Simulation summary

PBEsol gives SiGe5N8 [Pm] (remark: without LO-TO splitting) a top zone-centre optical mode of 936 cm-1. PET-OMat-S (machine-learned potential) predicts that CuPt-ordered GaInAs2 (remark: without LO-TO splitting) has a top zone-centre optical mode of 232 cm-1.